Calculated properties

According to revPBE, AgInPCl [P3m1] (+1.5% biaxial strain in the (10-10) plane) has a minimum optical phonon frequency ω$_{min}$ at the Γ point (imaginary modes negative) of 27.03 cm^-1.
According to SevenNet-0 (machine-learned potential), Ce1 Ru2 Si2 [I4/mmm] (ε$_{biax}$ = -0.5% in the (001) plane) has a minimum optical phonon frequency ω$_{min}$ at the Γ point (imaginary modes negative) of 80.73 cm^-1.
According to PBE+D3(BJ), Ga1 In1 Se2 [R3m] has a minimum optical phonon frequency ω$_{min}$ at the Γ point (imaginary modes negative) of 48.11 cm^-1.
According to Tersoff (force field), Ge5 Si9 [R3m] has a minimum optical phonon frequency ω$_{min}$ at the Γ point (imaginary modes negative) of 51.96 cm^-1.
At the SevenNet-0+D3(BJ) (machine-learned potential) level, Li2 O11 V4 [C2/m] shows a minimum optical phonon frequency ω$_{min}$ at the Γ point (imaginary modes negative) of 32.66 cm^-1.
According to SevenNet-l3i5+D3(BJ) (machine-learned potential), As4 Ge3 [I$\bar{4}$3d] (ε$_{biax}$ = -0.8% in the (001) plane) has a minimum optical phonon frequency ω$_{min}$ at the Γ point (imaginary modes negative) of 22.65 cm^-1.
According to WC, Ru (ε$_{biax}$ = -1.2% in the (11$\bar{2}$0) plane) has a minimum optical phonon frequency ω$_{min}$ at the Γ point (imaginary modes negative) of 211.8 cm^-1.
At the PET-OMat-S (machine-learned potential) level, Ti3SnC4 [P-43m] shows a minimum optical phonon frequency ω$_{min}$ at the Γ point (imaginary modes negative) of 143.6 cm^-1.
According to PET-OMAD-S (machine-learned potential), Nb1 Si2 Zr1 [Pmmm] has a minimum optical phonon frequency ω$_{min}$ at the Γ point (imaginary modes negative) of -86.73 cm^-1.
At the r²SCAN level, theta-TaN [P-6m2] (+1% biaxial strain in the (0001) plane) shows a minimum optical phonon frequency ω$_{min}$ at the Γ point (imaginary modes negative) of 517.8 cm^-1.
At the RPBE level, Li8 O1 Se3 [Pm$\bar{3}$m] shows a minimum optical phonon frequency ω$_{min}$ at the Γ point (imaginary modes negative) of -140.4 cm^-1.
At the MACE-MPA-0 (machine-learned potential) level, a 2D sheet of Mo1 S2 (uniaxial strain ε$_{xx}$ = -0.5%, x ∥ shortest lattice vector) shows a minimum optical phonon frequency ω$_{min}$ at the Γ point (imaginary modes negative) of 255.0 cm^-1.
At the MACE-MPA-0 (machine-learned potential) level, Ti2NiAl5 [P2] shows a minimum optical phonon frequency ω$_{min}$ at the Γ point (imaginary modes negative) of -46.18 cm^-1.
At the MACE-MPA-0 (machine-learned potential) level, In2 Li1 Pd1 [Fm$\bar{3}$m] shows a minimum optical phonon frequency ω$_{min}$ at the Γ point (imaginary modes negative) of 101.9 cm^-1.
At the MACE-MPA-0 (machine-learned potential) level, Si1 Zn1 Zr1 [P$\bar{6}$2m] shows a minimum optical phonon frequency ω$_{min}$ at the Γ point (imaginary modes negative) of 101.5 cm^-1.
According to GGA-PBEsol, a 2D sheet of Mo1 Se2 (biaxial in-plane strain ε = -1%) has a minimum optical phonon frequency ω$_{min}$ at the Γ point (imaginary modes negative) of 169.1 cm^-1.
According to MACE-MPA-0 (machine-learned potential), Ba1 O6 Pb2 Sr1 [P4/mmm] has a minimum optical phonon frequency ω$_{min}$ at the Γ point (imaginary modes negative) of -83.23 cm^-1.
At the PET-MAD-S 1.6 (machine-learned potential) level, hexagonal Na3Sb [P63/mmc] shows a minimum optical phonon frequency ω$_{min}$ at the Γ point (imaginary modes negative) of 41.25 cm^-1.
At the GGA-PBE level, Al1 O3 Y1 [P3m1] shows a minimum optical phonon frequency ω$_{min}$ at the Γ point (imaginary modes negative) of 129.5 cm^-1.
At the MACE-MPA-0+D3(BJ) (machine-learned potential) level, Al3 As1 P2 [Cc] shows a minimum optical phonon frequency ω$_{min}$ at the Γ point (imaginary modes negative) of 91.93 cm^-1.
According to GGA-PBE, a 2D sheet of Ge1 S2 Se2 Sn1 (lattice parameters set to ZrSnS$_2$Se$_2$ values) has a minimum optical phonon frequency ω$_{min}$ at the Γ point (imaginary modes negative) of 71.61 cm^-1.
At the GGA-PBEsol level, rock-salt ScN [Fm-3m] (+1% uniaxial strain along [001]) shows a minimum optical phonon frequency ω$_{min}$ at the Γ point (imaginary modes negative) of 268.8 cm^-1.
At the GGA-PBE level, C1 N1 Nb2 [P$\bar{3}$m1] shows a minimum optical phonon frequency ω$_{min}$ at the Γ point (imaginary modes negative) of 160.8 cm^-1.
According to GGA-PBE, S1 Se1 Sn4 Te2 [Pmm2] has a minimum optical phonon frequency ω$_{min}$ at the Γ point (imaginary modes negative) of -96.05 cm^-1.